First-principles data

[r²SCAN] TiNbCSn [P-6m2], neutral Sn vacancy (next to 6 Nb and 6 Sn), 32-atom cell, from the pure elements (remark: doubtful): ΔEf = 0.99 eV
[HISS] Mg6CrNiO8 [P4/mmm], neutral Ni-on-Mg antisite (site 2 of 3), 32-atom cell: M_tot per cell = 13.75 μB, largest atomic spin magnetic moment = 3.314 μB
[SOGGA] AgF3 [Pnma], (001) surface, 8.4 Å film: average DOS within approximately ±0.2 eV of the Fermi level = 0.353 states/eV per atom
[PBEsol] Mg3In2Ga [Cmmm], (010) surface, 6.8 Å film: average DOS within approximately ±0.2 eV of the Fermi level = 0.577 states/eV per atom
[HSEsol] LaInOSe₂ (100) surface [#129], 8.2 Å film: E_vac − E_VBM = 5.24 eV
[r²SCAN] Ga₆AlN₇ [#8], neutral N vacancy (V_N) (site 1 of 7), 28-atom cell: calculated largest spacing between adjacent energy levels near the Fermi level = 2.270 eV, calculated highest occupied to lowest unoccupied eigenvalue gap = 0.000 eV
[PBEsol] alpha-UH₂O₄, U-site Np (Np_U), 1 in 8 (remark: doubtful): largest atomic spin magnetic moment = 0.784 μB
[r²SCAN] GeTe [#156], isolated sheet, 3 layers: calculated energy gap = 0.46 eV [experimental value: bulk GeTe (amorphous): optical gap = 0.5 eV (300 K, photon energy where absorption coefficient is 100 cm-1, optical absorption)]
[PBEsol] Ca₃Cu₇Ga₂ [#12], Ga-site Ge (Ge_Ga), 1 in 6: average DOS within approximately ±0.4 eV of the Fermi level = 0.468 states/eV per atom
[r²SCAN] In₃AlGa₂Sb₆ [#157]: aggregate shear-wave velocity VS = 2.220 km/s, θD from the mean sound velocity = 231.3 K
[PBEsol] Sr₂ScSbO₆, slab cut parallel to the (010) plane, about 11 Å thick: lattice parameter along the a axis = 5.678 Å, b = 9.816 Å, average nearest-neighbor distance = 2.060 Å, height difference Δz between the highest and lowest atoms = 10.55 Å
[HSE06] NbPdGa [I4mm], (110) surface, 8.2 Å film (remark: doubtful: it includes the strain energy of another functional's geometry): surface energy = 1.88 J/m²
[PBEsol] Cr₅Rh (110) surface [#123], 8.0 Å film (remark: doubtful): surface energy = 3.12 J/m²
[r²SCAN] Cs₂PbCl₂Br₂ (100) surface [#139], 8.4 Å film: E_vac − E_CBM = 2.37 eV
[PBEsol] CsCl-type RuSi, Si-site Pb (Pb_Si), 1 in 16: substitutional energy = 4.07 eV
[LDA] Ga₅AlP₄Sb₂ [#25], Sb-site Se (Se_Sb), 1 in 8: calculated largest spacing between adjacent energy levels near the Fermi level = 0.304 eV, calculated highest occupied to lowest unoccupied eigenvalue gap = 0.000 eV
[WC] V₉W (010) surface [#11], 4.2 Å film: workfunction = 4.30 eV
[r²SCAN] beta-FeSO₄, Fe-site Al (Al_Fe), 1 in 8: lattice parameter along the a axis = 8.663 Å, b = 6.754 Å, cell length c = 4.781 Å, average distance from the dopant site to its 6 nearest neighbors = 1.934 Å, relative change in volume per atom = -1.319 %
[HSE03] SrBe₂PAs [#107]: calculated minimum direct energy gap = 1.236 eV, harmonic average of the effective mass of holes over crystal directions = 0.236 m0
[MACE-MPA-0 (machine-learned potential)] ThFe₂Ge₂ (101) surface [#139], 11.3 Å film: surface energy = 1.40 J/m²
[r²SCAN] Ni₃AuSn₂Bi [#1]: V/N = 18.0 Å3/atom
[PBEsol] CaY3Zr2N6 [C2/m] (remark: without LO-TO splitting): highest Γ-point phonon frequency = 575 1/cm
[r2SCAN+SOC] GdNbO4 [C2/c], Ta substituting for Gd, 1 in 4: M_tot per cell = 18.94 μB, largest atomic spin magnetic moment = 6.681 μB, largest orbital moment magnitude on any atom = 0.101 μB
[PBEsol] Co₄Cu [#87] (remark: without LO-TO splitting): highest Γ-point phonon frequency = 274 1/cm